{"formula": "bare (110) face of tungsten", "case": "reaction Hf(NMe2)4 → C8H23HfN4* + H* (by C-H scission; Hf(NMe2)4 = tetrakis(dimethylamido)hafnium) at a full inhibitor layer of acetylacetone (enol) (bound by Hacac → C5H7O2* + ½ H2; 2.7 per nm²), 1.48 nm² cell, gas at 10 Pa", "xc": "transition-state theory on optB88-vdW//r²SCAN+rVV10", "remark": "not checked against measurements; an unconfirmed saddle; with estimated vibrations", "Arrhenius activation energy at 250 °C, relative to the adsorbed state [eV]": 1.67, "lg(k/s⁻¹) for the reaction starting from the adsorbed state, 250 °C": -7.6, "log10 γ (γ = reaction probability per collision) at 250 °C": -18.8}
{"formula": "bare Cu(111)", "case": "reaction RuO4 → RuO3* + O* at a full inhibitor layer of pyrrole (bound by pyrrole → C4H4N* + ½ H2; 4.0 per nm²), less one molecule per cell,, 1.48 nm² cell, gas at 10 Pa", "xc": "transition-state theory on r²SCAN+rVV10", "remark": "not checked against measurements; with estimated vibrations", "Arrhenius activation energy at 250 °C, relative to the adsorbed state [eV]": 1.07, "log10 of the frequency factor for reaction of the adsorbed molecule in s⁻¹ at 250 °C": 13.2, "lg(k/s⁻¹) for the reaction starting from the adsorbed state, 250 °C": 2.9, "log10(r_fwd / s⁻¹) per site at 250 °C, reverse reaction neglected": 2.9}
{"formula": "a-SiO2 (4.1 Si-CH3/nm²)", "case": "reaction BuSH → SBu* + H* (by S-H scission, opening one of the surface's Si-O bonds; BuSH = butanethiol), 1.45 nm² cell, gas at 10 Pa", "xc": "transition-state theory on rev-vdW-DF2//r²SCAN+rVV10", "remark": "this method missed its lab check on sticking probabilities; may include the release of crowding strain; one patch of a glass that a learned potential made; the slab may have a lower form", "Arrhenius activation energy at 250 °C, relative to the adsorbed state [eV]": 1.14, "lg(k/s⁻¹) for the reaction starting from the adsorbed state, 250 °C": 0.6, "log10(k_rev/s⁻¹) at 250 °C": 7.7, "log10(r_fwd / s⁻¹) per site at 250 °C, reverse reaction neglected": -7.5}
{"formula": "a-Si3N4 surface bearing 4.3 NH2 groups and 4.3 NH groups per nm²", "case": "reaction NH2* + FC6H4NH2 → C6H5FN* + NH3, 1.16 nm² cell, gas at 10 Pa", "xc": "transition-state theory on optB88-vdW//r²SCAN+rVV10", "remark": "r2SCAN+rVV10 missed its lab check on sticking probabilities; its edge-sharing tetrahedra may be unusually reactive; one patch of a glass that a learned potential made; the adsorbed and transition states count from slightly different forms of the surface; the slab has a lower form; with estimated vibrations", "Arrhenius activation energy at 250 °C, relative to the adsorbed state [eV]": 1.70, "lg(k/s⁻¹) for the reaction starting from the adsorbed state, 250 °C": -4.5}
{"formula": "amorphous HfO2 with 6.7 OH per nm²", "case": "reaction O-H* + HfCp(NMe2)3 → O-Hf(C5H5)(NMe2)2* + HNMe2 (HfCp(NMe2)3 = (cyclopentadienyl)tris(dimethylamido)hafnium) at a full inhibitor layer of trichloro(propyl)silane (bound by Si(nPr)Cl3 + H* → SiC3H7Cl2* + HCl; 2.5 per nm²), 1.19 nm² cell, gas at 10 Pa", "xc": "transition-state theory on rev-vdW-DF2//r²SCAN+rVV10", "remark": "not checked against measurements; a higher saddle may lie on the way; a spectator ligand has slipped on or left its metal; an unconfirmed saddle; one patch of a glass that a learned potential made; with estimated vibrations", "Arrhenius activation energy at 250 °C, relative to the adsorbed state [eV]": 2.77, "lg(k/s⁻¹) for the reaction starting from the adsorbed state, 250 °C": -18.6, "log10(k_rev/s⁻¹) at 250 °C": 8.8, "log10 γ (γ = reaction probability per collision) at 250 °C": -31.8}
{"formula": "clean TiN(100)", "case": "reaction [C4H9O3P]H* + Mo(NtBu)2(NMe2)2 → [C4H9O3P]Mo(NtBu)2(NMe2)* + HNMe2 (Mo(NtBu)2(NMe2)2 = bis(tert-butylimido)bis(dimethylamido)molybdenum) at a full inhibitor layer of butylphosphonic acid (bound by BuPO3H2 → PC4H10O3* + ½ H2; 5.6 per nm²), less one molecule per cell,, 1.78 nm² cell, gas at 10 Pa", "xc": "transition-state theory on optB88-vdW//r²SCAN+rVV10", "remark": "not checked against measurements; from a constrained structure, not a true saddle; with estimated vibrations", "Arrhenius activation energy at 250 °C, relative to the adsorbed state [eV]": 4.53, "lg(k/s⁻¹) for the reaction starting from the adsorbed state, 250 °C": -35.0, "log10 γ (γ = reaction probability per collision) at 250 °C": -45.6}
{"formula": "Cu2O(100) with a bridging OH density of 5.6 nm⁻², as a model of the native oxide on Cu", "case": "reaction HfCl4 → HfCl3* + Cl* at a full inhibitor layer of (dimethylamino)trimethylsilane (bound by SiMe3(NMe2) + H* → SiC3H9* + C2H7N; 2.8 per nm²), 1.43 nm² cell, gas at 10 Pa", "xc": "transition-state theory on rev-vdW-DF2//r²SCAN+rVV10", "remark": "not checked against measurements; with estimated vibrations", "Arrhenius activation energy at 250 °C, relative to the adsorbed state [eV]": 1.32, "lg(k/s⁻¹) for the reaction starting from the adsorbed state, 250 °C": -1.7, "log10 γ (γ = reaction probability per collision) at 250 °C": -16.2}
{"formula": "bare Ru(0001)", "case": "reaction MeSH → SMe* + H* (by S-H scission; MeSH = methanethiol), 1.01 nm² cell, gas at 10 Pa", "xc": "transition-state theory on rev-vdW-DF2//r²SCAN+rVV10", "remark": "this method missed its lab check on sticking probabilities", "Arrhenius activation energy at 250 °C, relative to the adsorbed state [eV]": 0.14, "lg(k/s⁻¹) for the reaction starting from the adsorbed state, 250 °C": 11.2, "log10(k_rev/s⁻¹) at 250 °C": -2.2, "log10 γ (γ = reaction probability per collision) at 250 °C": 0.0}
{"formula": "a-Al2O3 (7.2 OH/nm²)", "case": "reaction C3H7O* + H2 → iPrOH + H* at a full inhibitor layer of isopropanol (bound by iPrOH + OH* → C3H7O* + H2O; 3.6 per nm²), 1.11 nm² cell, gas at 10 Pa", "xc": "transition-state theory on HSE06-D3(BJ)//r²SCAN+rVV10", "remark": "r2SCAN+rVV10 missed its lab check on layers' densities and losses; one patch of a glass that a learned potential made; the slab has a lower form", "Arrhenius activation energy at 250 °C, relative to the adsorbed state [eV]": 1.57, "lg(k/s⁻¹) for the reaction starting from the adsorbed state, 250 °C": -3.4, "log10(k_rev/s⁻¹) at 250 °C": 12.7, "Arrhenius activation energy of the gaseous product's desorption step, 250 °C [eV]": 0.83, "common logarithm of k_des in s⁻¹ for the volatile product at 250 °C": 10.1, "log10 γ (γ = reaction probability per collision) at 250 °C": -19.9}
{"formula": "hydroxylated m-ZrO2(-111) surface (4.5 bridging OH/nm²)", "case": "reaction Ru(tmm)(CO)3 → Ru(tmm)(CO)2* + CO (Ru(tmm)(CO)3 = tricarbonyl(trimethylenemethane)ruthenium) at a full inhibitor layer of (dimethylamino)trimethylsilane (bound by SiMe3(NMe2) + H* → SiC3H9* + C2H7N; 3.0 per nm²), 1.33 nm² cell, gas at 10 Pa", "xc": "transition-state theory on r²SCAN+rVV10", "remark": "not checked against measurements; from a constrained structure, not a true saddle; with estimated vibrations", "Arrhenius activation energy at 250 °C, relative to the adsorbed state [eV]": 3.93, "log10 of the frequency factor for reaction of the adsorbed molecule in s⁻¹ at 250 °C": 12.9, "lg(k/s⁻¹) for the reaction starting from the adsorbed state, 250 °C": -25.0, "log10 γ (γ = reaction probability per collision) at 250 °C": -39.3}
{"formula": "bare (0001) face of cobalt", "case": "reaction CoCp2 → C10H9Co* + H* (by C-H scission; CoCp2 = bis(cyclopentadienyl)cobalt) at a full inhibitor layer of bis(dimethylamino)dimethylsilane (bound by SiMe2(NMe2)2 → SiC6H17N2* + ½ H2; 0.7 per nm²), 1.47 nm² cell, gas at 10 Pa", "xc": "transition-state theory on rev-vdW-DF2//r²SCAN+rVV10", "remark": "not checked against measurements; its electronic state is in doubt; with estimated vibrations", "Arrhenius activation energy at 250 °C, relative to the adsorbed state [eV]": 0.01, "lg(k/s⁻¹) for the reaction starting from the adsorbed state, 250 °C": 11.1, "log10(k_rev/s⁻¹) at 250 °C": 5.6, "log10 γ (γ = reaction probability per collision) at 250 °C": 0.0}
{"formula": "clean NiAl(110)", "case": "reaction MoO2Cl2 → MoO2Cl* + Cl*, 0.92 nm² cell, gas at 10 Pa", "xc": "transition-state theory on rev-vdW-DF2//r²SCAN+rVV10", "remark": "this method missed its lab check on sticking probabilities; a higher saddle may lie on the way; a structure isn't fully relaxed", "Arrhenius activation energy at 250 °C, relative to the adsorbed state [eV]": 0.21, "lg(k/s⁻¹) for the reaction starting from the adsorbed state, 250 °C": 11.0, "log10(r_fwd / s⁻¹) per site at 250 °C, reverse reaction neglected": 4.2}
{"formula": "bare (110) face of molybdenum", "case": "reaction MoO2(acac)2 → C10H13MoO6* + H* (by C-H scission; MoO2(acac)2 = bis(acetylacetonato)dioxomolybdenum) at a full inhibitor layer of butanethiol (bound by BuSH → C4H9S* + ½ H2; 5.9 per nm²), 1.54 nm² cell, gas at 10 Pa", "xc": "transition-state theory on optB88-vdW//r²SCAN+rVV10", "remark": "not checked against measurements; from a constrained structure, not a true saddle; the inhibitors move aside, over an unknown barrier; with estimated vibrations", "Arrhenius activation energy at 250 °C, relative to the adsorbed state [eV]": 5.04, "lg(k/s⁻¹) for the reaction starting from the adsorbed state, 250 °C": -39.1, "log10 γ (γ = reaction probability per collision) at 250 °C": -49.6}